{"formula": "HfMnRhFe", "sg": "P-42m, #111", "xc": "DFT (r2SCAN)", "density of states within about 0.4 eV of the Fermi level [states/eV per atom]": 0.797, "spin polarisation near the Fermi level [%]": 13.63, "largest spin moment on one atom [μB]": 3.624}